Computed values

compound; case; method; remark; result
amorphous In-Ga-O with In:Ga = 1:1; O atom (bonded to 2 In and 1 Ga at 1.81 to 2.17 Å), defect-free, quenched sample 8; r2SCAN with semicore states; "such values missed their lab check; a learned potential made the glass; the sign means little, as η is near 1"; quadrupole coupling C_Q of ¹⁷O 2.63 MHz
gaseous PbOCl; name: chlorooxolead; binary-encounter-Bethe (BEB) theory on G0W0 levels//ωB97X-D3(BJ); "not checked against measurements; too low, as an outer core shell is left out"; "total electron-impact ionization cross section at 100 eV 8.80 Å²; total electron-impact ionization cross section at 200 eV 6.81 Å²; total electron-impact ionization cross section at 500 eV 3.92 Å²; total electron-impact ionization cross section at 1000 eV 2.36 Å²"
zinc-blende ZnTe; bismuth on the tellurium site; r2SCAN+rVV10 with HSE06 band edges; this method missed its lab check on levels; "zero phonon line (electron capture at charge 0) 1.66 eV; relaxation energy (electron capture at charge 0) 0.16 eV; mean phonon energy (electron capture at charge 0) 21 meV; lower bound on the Huang Rhys factor (electron capture at charge 0) 7.6; classical barrier to nonradiative capture (electron capture at charge 0) 3.48 eV; emission width at 300 K (electron capture at charge 0) 0.22 eV"
amorphous indium gallium zinc oxide with an atomic ratio of In:Ga:Zn = 1:1:2; "Zn atom (bonded to 4 O and 1 H; to 4 O without the defect; 1.85 Å from the defect) at an O vacancy holding two H (charge 0; as two H on metals; the missing O was bonded to 1 Ga and 2 Zn; nearest metals Ga at 1.9 Å, Zn at 1.9 Å, Zn at 2.1 Å, Zn at 3.1 Å and Ga at 3.3 Å)"; LAK on r2SCAN geometries; "such values missed their lab check; a learned potential made the glass"; quadrupole coupling C_Q of ⁶⁷Zn 12.2 MHz
a free-standing (101) film of 8 cation layers cut from polar orthorhombic (Pca21) HfO2; polar axis c, with 3 HF taken up on each face per 36 Å² cell; PBEsol on r2SCAN+rVV10 geometries; "not checked against measurements; it may have no barrier to the lower form; sensitive to the arrangement of H; only metastable"; vacuum level at the polarization's positive face minus that at its negative face -2.25 eV
perovskite BaTiO3 supercell of 8 formula units with 1 Ti replaced by Ga and 1 H added interstitially; lowest arrangement found, stress-free, space group P1, pseudocubic axes a ≤ b ≤ c, single domain at 0 K and fixed strain; DFT (LDA); "the same calculation in r2SCAN+rVV10 missed its lab check; the cell is polar, so this may be a frozen ferroelectric's response"; "mean static permittivity 104; static permittivity along a 199; static permittivity along b 68.2; static permittivity along c 45.7"
diamond cubic Si; substitutional iodine, charge +2, 1 unpaired electron, no free-carrier scattering, 1e20 defects/cm³; HSE06 (partly with r2SCAN force constants) + T-matrix and Boltzmann transport; "the same calculation in r2SCAN missed its lab check on dopants that give free carriers; leaves out scattering by the defect's spin or reorientation; from a small supercell, whose images affect the defect strongly"; "mean phonon-defect scattering rate from the force-constant change alone (1 THz) 0.49 ns⁻¹; mean phonon-defect scattering rate from the force-constant change alone (1.5 THz) 2.9 ns⁻¹; mean phonon-defect scattering rate from the force-constant change alone (2 THz) 12 ns⁻¹; mean phonon-defect scattering rate from the force-constant change alone (3 THz) 250 ns⁻¹; mean phonon-defect scattering rate from the force-constant change alone (4 THz) 150 ns⁻¹; mean phonon-defect scattering rate from the force-constant change alone (6 THz) 120 ns⁻¹"
zinc-blende ZnS(110) with 1 ML of H2S (one per surface Zn), one-third dissociated into SH and H; "band of the S-H stretch of hydrogen-bonded SH2 bonded to Zn (the higher in wavenumber of 2 such; one mode per cell) at the reacting site after the step S-H* + SiMe3(NMe2) → S-SiMe3* + HNMe2, 1.2 nm² cell"; DFT (PBEsol); the product may have lower forms; harmonic wavenumber 1803 cm-1
B1 MgO; boron on the magnesium site paired with titanium on the magnesium site, charge +1, spin 1, about C1 symmetry, nucleus: Ti with 6 O at 2.08 to 2.25 Å, part of the defect and with the most spin; DD-PBE0 on HSE06 geometries; "transition-metal guests' couplings missed their lab check; much of the isotropic part may be the PAW potential's error; the orbital term is left out, and may be large"; isotropic ⁴⁷Ti hyperfine coupling a 39.7 MHz
Al2O3 (amorphous, bare surface); Cl atom (bonded to Si, and to Al of the surface) of intact adsorbed SiMe3Cl, coverage 0.90 per nm²; r2SCAN on r2SCAN+rVV10 geometries; "one small patch, and a learned potential made the glass; at best metastable, as a reacted form is lower"; "Bader charge of Cl (ground state) -0.80 e; Bader charge of Cl (with the core hole, counting its charge) -0.04 e; adsorbate's gain of Bader electrons with the core hole (which overstates the charge transfer) 0.09"
Si2Cl6* → SiCl2SiCl3* + Cl* on Ni/Si-terminated NiSi(111) with 1.3 iPr-amd per nm²; 1.54 nm² cell, iPr-amd: N,N'-diisopropylacetamidinate; harmonic transition-state theory on RPBE//rev-vdW-DF2; "may be too fast, as any rise to the separated fragments isn't counted; the reactant is unbound in this method, so this means little"; "log10 of the forward rate constant in s⁻¹ (200 °C) 5.5; log10 of the forward rate constant in s⁻¹ (300 °C) 6.9; log10 of the forward rate constant in s⁻¹ (400 °C) 7.9"
bare α-quartz SiO2(0001), dangling bonds closed as Si–O–Si bridges; "etch step (*O)2SiF2 + HF(g) + H2O(g) → (*O)SiF3 + *OH + H2O(g) (HF breaking the Si-O back bond, with H2O as the proton's relay; once the site has reacted with 2 HF), 1.44 nm² cell"; transition-state theory on RPBE//r2SCAN+rVV10; r2SCAN+rVV10 missed its lab check on barriers; log10 of the rate constant of crossing the barrier in s⁻¹ (from the adsorbed state, 25 °C) -1.0
hexagonal BN; boron monovacancy, at the measured lattice, charge 0, spin 1/2, about C2v symmetry, nucleus: N with 3 B at 1.44 to 1.45 Å, 2.38 Å from the atom with the most spin, mean of 4 alike; DD-PBE0 on HSE06 geometries; "may be spin-contaminated; the sign means little, as η is near 1"; quadrupole coupling eQVzz/h of ¹⁴N -0.38 MHz
gas-phase ligand exchange TiHCpCl2 + BH3 → TiH2CpCl + BH2Cl; -; collision-limit rate theory on r2SCAN-D4//ωB97X-D3(BJ); "not checked against measurements; no saddle was found, and the real rate may be far lower; the pair may be trapped as a complex"; "log10 of an upper bound on the rate constant in cm³ molecule⁻¹ s⁻¹ (100 °C, high-pressure limit) -22.2; log10 of an upper bound on the rate constant in cm³ molecule⁻¹ s⁻¹ (200 °C, high-pressure limit) -19.2; log10 of an upper bound on the rate constant in cm³ molecule⁻¹ s⁻¹ (300 °C, high-pressure limit) -17.2; log10 of an upper bound on the rate constant in cm³ molecule⁻¹ s⁻¹ (400 °C, high-pressure limit) -15.9"
4-layer stack of MoSi2N4 in AbBcBbA BcCaCcB CaAbAaC BcCaCcB stacking; sites lettered from the bottom, anions in capitals; DFT (LDA); "not checked against measurements; the LDA lacks long-range dispersion"; interlayer binding energy (per interface) 9.08 meV/Å²
a-GeS2; one NH3 molecule; transition-state theory on r2SCAN+rVV10; "not checked against measurements; a learned potential made the glass; uncertain by an order of magnitude or more; a real film may be far more permeable; in some cells one of the path's saddles is unconfirmed, so the barrier may be too low, or a lower path may be missing, or the barrier is only a lower bound for its path, or the top is approximate, as no saddle converged"; "log10 of the permeability in mol/(m s Pa) (dilute gas, 200 °C, median over 5 cells) -15.7; log10 of the permeability in mol/(m s Pa) (dilute gas, 400 °C, median over 5 cells) -15.6"
amorphous indium gallium zinc oxide with an atomic ratio of In:Ga:Zn = 4:1:1; In atom (bonded to 6 O at 2.09 to 2.27 Å), defect-free, quenched sample 6; r2SCAN with semicore states; "such values missed their lab check, which had only other elements; a learned potential made the glass"; quadrupole coupling C_Q of ¹¹⁵In 158 MHz
the reaction O3* → O2* + O* on Ir(111) precovered with 1.9 acac per nm²; 1.61 nm² cell, acac: acetylacetonate; optB88-vdW//rev-vdW-DF2; "not checked against measurements; an adsorbed state may be short-lived; it may split as it lands"; reaction energy (each species adsorbed separately) -2.31 eV
hydroxylated bixbyite In2O3(111) with 3.4 bridging OH/nm²; "reaction O-SnBr3* + H2O → O-SnBr2(OH)* + HBr (co-reactant's ligand exchange; following O-H* + SnBr4 → O-SnBr3* + HBr; the grafted Sn is bonded to one O and one OH of the surface), 1.78 nm² cell"; transition-state theory on HSE06-D3(BJ)//r2SCAN+rVV10; "r2SCAN+rVV10 missed its lab check on barriers; a higher saddle may lie on the way; a lower path may exist; the barrier may be largely the molecule's release from another site; the products lie above the transition state"; "log10 of the rate of crossing the barrier in s⁻¹ (from the gas at 1 Torr, per free site, 200 °C) -2.4; log10 of the rate of crossing the barrier in s⁻¹ (from the gas at 1 Torr, per free site, 300 °C) -1.4; log10 of the rate of crossing the barrier in s⁻¹ (from the gas at 1 Torr, per free site, 400 °C) -0.7; log10 of the rate constant of crossing the barrier in s⁻¹ (from the adsorbed state, 100 °C) -5.8; log10 of the rate constant of crossing the barrier in s⁻¹ (from the adsorbed state, 200 °C) -1.6; log10 of the rate constant of crossing the barrier in s⁻¹ (from the adsorbed state, 300 °C) 1.1"
amorphous In-Zn oxide (In:Zn = 1:2); Zn atom (bonded to 4 O at 1.98 to 1.99 Å), defect-free, quenched sample 7; LAK on r2SCAN geometries; "such values missed their lab check; a learned potential made the glass; the sign means little, as η is near 1"; quadrupole coupling C_Q of ⁶⁷Zn 12.0 MHz
MgCp2 adsorbed on 4H-SiC(0001), with one H on each top Si atom; coverage 1.02 per nm², intact; r2SCAN+rVV10; -; "deformation energy of the surface 0.00 eV; deformation energy of the adsorbate 0.00 eV; interaction energy of the deformed adsorbate and surface -0.37 eV; nonlocal dispersion term of the adsorption energy -0.29 eV"
(benzene)(1,3-cyclohexadiene)ruthenium adsorbed on Ru(0001), with a quarter layer of O in hcp hollows (2×2); coverage 0.99 per nm², intact; r2SCAN+rVV10; "partly dissociated, with a bond stretched by over 18%; at best metastable, as a reacted form is lower in r2SCAN+rVV10"; net Bader charge on the adsorbate 0.41 e
the Si adatom on Ni/Si-terminated δ-Ni2Si(101); ideal cut, lowest-energy termination; RPBE + transition-state theory with r2SCAN vibrations; the same calculation in r2SCAN missed its lab check on pure metals' adatoms; "log10 of the defect's own diffusion coefficient in cm²/s at 300 °C (along [010]) -8.6; log10 of the surface mass-transport diffusivity δD in cm³/s at 100 °C (along [010], stoichiometric crystal) -24.5; log10 of the surface mass-transport diffusivity δD in cm³/s at 300 °C (along [010], stoichiometric crystal) -19.8; log10 of the surface mass-transport diffusivity δD in cm³/s at 400 °C (along [010], stoichiometric crystal) -18.4"
CaF2(111) surface; ligand transfer F* + HBr → Br* + HF, which hands Br to a top Ca atom (originally bonded to 7 F), 1.52 nm² cell; r2SCAN+rVV10; -; zero-point correction to the reaction energy (from the separated reactants to the separated products) 0.07 eV
amorphous Si44O66 cell representing SiOₓ at x = 1.5; one He atom; transition-state theory on PBE0-D3(BJ) on r2SCAN+rVV10 geometries; "not checked against measurements; the glass is a bond-switching model; uncertain by an order of magnitude or more; a real film may be far more permeable"; "log10 of the permeability in mol/(m s Pa) (dilute gas, 25 °C, median over 5 cells) -16.5; log10 of the permeability in mol/(m s Pa) (dilute gas, 200 °C, median over 5 cells) -15.3; log10 of the permeability in mol/(m s Pa) (dilute gas, 400 °C, median over 5 cells) -14.6; log10 of the permeability in mol/(m s Pa) (dilute gas, 900 °C, median over 5 cells) -13.9"
bilayer of SnSSe (S-Sn-Se from the bottom) on SnSSe (Se-Sn-S from the bottom) in AcB BcA stacking; sites lettered from the bottom, anions in capitals; optB86b-vdW; "not checked against measurements; sensitive to the choice of valence shells"; "energy relative to AcB CaB stacking 95.28 meV per unit cell; interlayer spacing between the facing atomic planes 3.690 Å"
La-doped polar orthorhombic HfO2 (Pca2₁) with La on 6.25% of cation sites and charge-compensating vacancies on 1.56% of O sites; clamped to the polar phase's (111) plane at +3% biaxial strain, in its own lowest orientation, one quasi-random Hf30La2O63 cell; r2SCAN+rVV10; not checked against measurements; "shortest edge of the pseudocubic cell 5.114 Å; middle edge of the pseudocubic cell 5.134 Å; longest edge of the pseudocubic cell 5.334 Å"
an adlayer of CuCp on Al/Cu-terminated θ-CuAl2(101); 1.41 nm² cell; rev-vdW-DF2; -; "work function (0.7 per nm²) 4.22 eV; mean Bader charge per adsorbate (0.7 per nm²) -1.33 e; work function (1.4 per nm²) 4.04 eV; mean Bader charge per adsorbate (1.4 per nm²) -1.33 e; work function (3.6 per nm²) 4.38 eV; mean Bader charge per adsorbate (3.6 per nm²) -1.25 e"
bare AlN(10-10); "surface N atom (bonded to 3 Al, and to Al of the adsorbate; level with the adsorbate-free surface's top heavy atom) beside intact adsorbed AlEt3, coverage 1.08 per nm²"; PBEsol ΔSCF on r2SCAN+rVV10 geometries; "its lab check passed, but had no case like this; partly dissociated, with a bond stretched by over 18%; at best metastable, as a reacted form is lower"; "core-level N 1s binding energy (from the vacuum level of the adsorbate-free surface, calibrated to one measured line) 401.34 eV; core-level N 1s binding-energy shift (relative to the substrate's own line) -0.01 eV"
amorphous In-Zn oxide (In:Zn = 5:1); "O atom (bonded to 3 In and 1 Zn; 2.56 Å from the defect) at an O vacancy holding one H (charge -1; as H on metal; the missing O was bonded to 3 In; nearest metals In at 1.9 Å, In at 2.0 Å, In at 3.4 Å, In at 3.5 Å and Zn at 3.5 Å)"; DFT (r2SCAN); "such values missed their lab check; a learned potential made the glass; it may ionize in a larger cell; metals trap two of the electrons, and in HSE06 such forms are almost never as stable as charge +1"; "quadrupole coupling C_Q of ¹⁷O -1.46 MHz; field-gradient asymmetry η 0.44"
hydrolytic Si–N scission by the acid H3O⁺(aq) in a SiF3-NHSiH3 cluster representing silicon nitride; 6 further explicit waters, etchant at 1 mol/L, associative path; ωB97M-V/SMD//B3LYP-D4; this method missed its lab check; "electronic energy of the reactant complex relative to the separated reactants -22.5 kJ/mol; electronic energy of the first transition state relative to the separated reactants (Si-O forms) -28.2 kJ/mol; electronic energy of the first intermediate relative to the separated reactants (adduct) -49.6 kJ/mol; electronic energy of the second transition state relative to the separated reactants (H transfer) -43.2 kJ/mol; electronic energy of the second intermediate relative to the separated reactants (adduct) -52.7 kJ/mol; electronic energy of the third transition state relative to the separated reactants (H transfer) -45.1 kJ/mol"
bare Pt(111) slab; "C atom (in C2H5Al; bonded to 3 H and C) of reacted AlEt3 (split into C2H5Al (on Pt) and 2 × C2H5 (on Pt)), coverage 0.94 per nm²"; r2SCAN ΔSCF on r2SCAN+rVV10 geometries; "not checked against measurements; other products may be lower"; initial-state part of the C 1s shift (relative to C bonded to 3 H and C in gaseous AlEt3, after adding the adsorbate-free surface's work function) 1.38 eV